First-principles data

| Compound | Symmetry | Case | Method | Remark | E_form [eV] |
|---|---|---|---|---|---|
| Pb3SnS3Se | R3m, #160 | neutral lead-on-selenium antisite defect, 32-atom supercell, elemental reference states | GGA-PBEsol | doubtful | 2.99 |